{"compound": "Au4 In2 Sb1", "space_group": "P2_1/m, #11", "system": "neutral Va_Au defect (7-fold site), pure-element reservoirs, 28-atom supercell", "method": "HSE06", "remark": "doubtful: it includes the strain energy of another functional's geometry", "formation energy E_f [eV]": 0.63}
{"compound": "As3 Ga5 In3 P5", "space_group": "Pmm2, #25", "system": "neutral As_In defect (next to 4 P), pure-element reservoirs, 32-atom supercell", "method": "r2SCAN-L", "remark": "doubtful: it includes the strain energy of another functional's geometry", "formation energy E_f [eV]": 2.18}
{"compound": "CaLaAuSn", "space_group": "F-43m", "system": "neutral Au-on-Ca antisite, 32-atom cell, from the pure elements", "method": "MS1", "remark": "doubtful: it includes the strain energy of another functional's geometry", "formation energy E_f [eV]": 1.32}
{"compound": "La5 Pb3 S1", "space_group": "P6_3/mcm, #193", "system": "neutral N_i defect, pure-element reservoirs, 36-atom supercell", "method": "PET-OMat-S (machine-learned potential)", "formation energy E_f [eV]": -1.03}